{"formula": "clean GaAs(111)A-(2×2) surface", "case": "neutral C atom on As's site, 1.66 nm² slab cell", "xc": "RPBE//r2SCAN+rVV10", "remark": "r2SCAN+rVV10 missed its lab check; a carrier lies partly on the slab's underside", "segregation energy from the sixth atomic layer to the second atomic layer (a fourfold site) (negative if favourable) [eV]": -0.03, "segregation energy from the sixth atomic layer to the second atomic layer (a threefold site) (negative if favourable) [eV]": 0.54, "ΔE_seg (L6 → L4), <0 favourable [eV]": 0.14}
{"formula": "polar orthorhombic zirconium oxide", "case": "silver atom occupying a zirconium lattice site (Ag(Zr))", "xc": "r2SCAN with HSE06 band edges", "remark": "less sure for a partly filled d or f shell; the host's gap may be too narrow", "trap level E_t − E_v (2−/3−) [eV]": 2.91, "trap depth E_c − E_t (2−/3−) [eV]": 2.59}
{"formula": "gaseous NiF(dmamp)⁺", "case": "doublet, cation of: (1-dimethylamino-2-methyl-2-propoxo)fluoronickel", "xc": "ωB97X-D3(BJ)", "interatomic distance d(Ni-F) [Å]": 1.711, "interatomic distance d(Ni-O) [Å]": 1.675, "interatomic distance d(Ni-N) [Å]": 1.861, "F–Ni–N angle [deg]": 98, "F–Ni–O angle [deg]": 171, "N–Ni–O angle [deg]": 91}
{"formula": "clean Mo(110)", "case": "reaction Me* + H* → CH4 (ligand's removal by adsorbed hydrogen; following CH4 → Me* + H*), 1.12 nm² slab cell", "xc": "r2SCAN+rVV10", "remark": "not checked against measurements; a higher saddle may lie on the way", "ΔE‡ [eV]": 1.58, "backward barrier from the adsorbed products [eV]": 0.64}
{"formula": "a-SiO2 (4.1 OH/nm²)", "case": "reaction HexSH → C6H13S* + H* (by S-H scission, opening one of the surface's Si-O bonds; HexSH = hexanethiol), lateral cell area: 1.45 nm²", "xc": "ωB97M-V//r2SCAN+rVV10", "remark": "r2SCAN+rVV10 missed its lab check on barriers; a lower path may exist; one patch of a glass that a learned potential made; the saddle covers only part of the step; the slab has a lower form", "E_TS − E_IS, with the adsorbed state as initial state (IS) [eV]": 1.84, "E_TS − E(separated reactants) [eV]": 0.79}
{"formula": "H2S adsorbed on clean Si(100)-(2×2), primitive cell, buckled dimers", "case": "adsorbed without dissociation, 0.85/nm²", "xc": "RPA@PBEsol//r2SCAN+rVV10", "remark": "the same calculation in CCSD(T)-corrected RPA+rSE missed its lab check; at best metastable, as a reacted form is lower in r2SCAN+rVV10", "adsorption energy, defined as E(adsorbate/surface) − E(surface) − E(free adsorbate) [eV]": -0.74}
{"formula": "the aqueous equilibrium C6H13NO4 ⇌ C6H12NO4⁻ + H⁺", "case": "ligand, in any protonation state: bicinate", "xc": "ωB97M-V/SMD//B3LYP-D4 with 12 explicit outer waters plus a DLPNO-CCSD(T) correction found without them", "remark": "the method's mean absolute error on like measurements is 1.0 log units", "−log K_a at 25 °C": 10.7}
{"formula": "dissociation of adsorbed Al(C2H5)3Cl into adsorbed Al(C2H5)3 and an adsorbed Cl atom on Al-terminated γ-TiAl(110)", "xc": "rev-vdW-DF2", "remark": "this method missed its lab check; only an estimate, as no saddle converged", "E_TS − E_IS, with the adsorbed reactant as initial state [eV]": 0.51}
{"formula": "gas-phase dissociation Sn(OMe)4 → Sn(OMe)3 + OCH3", "xc": "ωB97M-V//ωB97X-D3(BJ)", "remark": "not checked against measurements", "bond cleavage energy at 0 K [eV]": 3.04}
{"formula": "gaseous methylgallium (GaMe)", "case": "C atom (bonded to 3 H and Ga), in the isolated-molecule limit", "xc": "HSE06 ΔSCF on r2SCAN+rVV10 geometries", "remark": "its lab check passed, but lacked some of these elements", "binding energy E_b of the carbon 1s level with respect to the vacuum level on a scale anchored to one measured peak [eV]": 289.28, "C 1s core-level shift with respect to C bound to 4 H atoms in gaseous CH4 [eV]": -1.56}
{"formula": "low-density a-InGaZnO4 model with ρ = 4.75 g·cm⁻³", "case": "O atom (bonded to 2 In and 2 Zn; 3.46 Å from the defect) at interstitial H (charge +1; as a hydroxyl; nearest metals Zn at 2.4 Å, Ga at 2.5 Å, Ga at 2.6 Å, In at 2.8 Å and In at 3.0 Å)", "xc": "HSE06 on r2SCAN geometries", "remark": "such values missed their lab check; a learned potential made the glass; includes a lasting rearrangement of the glass", "NQCC C_Q for ¹⁷O [MHz]": 2.27}
{"formula": "free-standing (011) slab of polar orthorhombic (Pca21) Hf0.5Zr0.5O2 with 8 cation layers", "case": "P ∥ c, alternating Hf/Zr planes, 3 H2O(ads)/37 Å² on each face", "xc": "r2SCAN on r2SCAN+rVV10 geometries", "remark": "the same calculation in r2SCAN+rVV10 missed its lab check; includes the effect of the field from its faces' net charge; rough, as the bare film leaves this phase", "binding energy per adsorbed H2O relative to the pristine film (negative for favorable binding) [eV]": -1.099}
{"formula": "wurtzite GaN with 16.7% Ca and 16.7% Ti on the cation sublattice", "case": "stress-free, Ga32Ca8Ti8N48 SQS supercell, one configuration", "xc": "HSE06 on r2SCAN+rVV10 geometries", "remark": "this method missed its lab check", "theoretical band gap (counting any defect levels) [eV]": 2.61}
{"formula": "Al–Ce co-doped polar o-phase Hf0.5Zr0.5O2 (Pca2_1) with Al on 6.25% and Ce on 3.12% of cation sites, compensated by vacancies on 1.56% of O sites", "case": "stress-free, Zr15Hf14Al2CeO63 SQS supercell, one configuration", "xc": "DFT-LDA", "remark": "not checked against measurements", "average ion-clamped dielectric constant ε_∞": 5.34}
{"formula": "the reaction Al(C2H5)Br2* → Al(C2H5)Br* + Br* on Al-terminated Al3Ta(110)", "xc": "RPBE//rev-vdW-DF2", "remark": "this method puts whole depositions too far uphill", "reaction energy relative to isolated adsorbed species, without coadsorbate interactions [eV]": 0.30}
{"formula": "gas-phase dissociation SiH2(NMe3)⁻ (in loosely held pieces) → SiH(NMe3)⁻ (as loosely held pieces) + H", "xc": "ωB97M-V//ωB97X-D3(BJ)", "remark": "not checked against measurements; a ground state's spin is unsure; the ion is at best metastable; a dipole-bound anion wouldn't show in this basis", "ΔE_diss(0 K) [eV]": 3.15}